DFT results

According to r²SCAN+rVV10, a neutral Ca antisite on the I site (Ca(I)) (site 1 of 2) in Ca₂HgI₄ in R3̄m (28-atom supercell, referenced to the pure elements) has a ΔE_f of 4.69 eV.
According to r2SCAN meta-GGA, Br substituting for Se in Cu2HgSnSeTe3 in Cm (1 in 4) has a unit cell dimension a of 8.744 Å, a unit-cell parameter b of 8.724 Å, a length of lattice vector c of 7.570 Å, a doped-site bond distance d_avg, averaged over the 4 nearest neighbours of 2.843 Å and a relative change in volume per atom of 1.620 %.
At the HSE06 hybrid DFT level, Sr₂MgS₂I₂ in I4/mmm shows a mean atomic volume of 29.5 Å³ per atom.
According to r2SCAN meta-GGA, a neutral F vacancy (5-fold site) in Cs2HgF5 in P4/mmm (32-atom cell) has an average DOS within approximately ±0.4 eV of the Fermi level of 0.394 states/eV per atom.
At the SCAN level, a neutral Se interstitial (Seᵢ) in Pb₇S₅SeTe in Imm2 (simulation box of 28 atoms) (remark: doubtful: the cell may not be fully relaxed) shows a theoretical occupied-unoccupied gap of 0.000 eV.
At the HSE12 level, Bi₅S₈ in F4̄3m shows an average DOS within approximately ±0.4 eV of the Fermi level of 0.210 states/eV per atom.
At the HSE06 hybrid DFT level, a neutral Rh vacancy in Rh3Cu5 in R-3m (32-atom cell) shows an average DOS within approximately ±0.4 eV of the Fermi level of 0.559 states/eV per atom.
At the r2SCAN meta-GGA level, a neutral Cl monovacancy (V(Cl)) in Rb₂OsF₂Cl₄ in C2/m (simulation box of 36 atoms) (remark: doubtful: the run may have ended in a false, metastable or unconverged electronic or spin state) shows an average outward displacement of the defect's nearest neighbors of 0.051 Å and a displacement d_max of the most displaced host atom of 0.316 Å.
According to AM05, a Bi-for-Mn substitution (Bi(Mn)) in βII-Li₂MnSiO₄ (substituted fraction x = 1/4) has a net spin magnetisation per cell of 14 μB and a maximum local spin moment of 3.890 μB.
According to HSE06+D3(BJ), a freestanding sheet of Bi₅SbS₂Te₇ in Cm (N = 2 layers) has an E_vac − E_VBM of 5.55 eV.
At the r²SCAN+SOC level, Nb₂Mo₃Si₁₀ in Fmmm shows a formation enthalpy of -0.44 eV atom⁻¹.
At the DFT (PBEsol) level, the (10-10) surface of Sc3Ir2In3 in P-62m (19.2 Å film) shows a theoretical E_g of 0.00 eV.